Simulation summary

When In on B's site at the B core of the 90° Shockley partial in cubic boron monoarsenide (space group F-43m) (Burgers vector 1/6⟨112⟩, line along ⟨110⟩, glide plane (111), core structure: glide set, with the double-period reconstruction, one defect per 13.5 Å of line) is calculated with DFT (r2SCAN), the distance between In and its closest neighboring atom at the core, charge 0 is 2.45 Å, the Löwdin atomic charge of In at the dislocation core (defect charge state 0) is 0.20 e, the separation between the most favourable binding site and the centre of the dislocation core in charge state 0 is 2.7 Å and the excess Voronoi volume of its most stable site in the clean dislocation core, for charge state 0 is 7.9 %.
We ran DFT (r2SCAN) on one excess In atom in hydrogenated a-SiCN at 21 at.% H (defect charge +3, energetically preferred site of each cell, arithmetic mean over cells) (remark: this method missed its lab check; the glass is a bond-switching model; the guest binds to a flaw of the glass in some cells) and found that its NN distance around In is 2.43 Å.
When In on Ga's site at the Ga core of the 90° Shockley partial in cubic gallium monophosphide (space group F-43m) (Burgers vector 1/6⟨112⟩, line along ⟨110⟩, glide plane (111), core structure: glide set, with the double-period reconstruction, one defect per 15.4 Å of line) is calculated with DFT (r2SCAN), the distance between indium and its closest atom in the bulk, charge 0 is 2.50 Å, the Löwdin partial charge of In in the bulk for the 0 charge state is 0.32 e and the ΔV_rel (bulk, q = 0) is 10.0 Å3.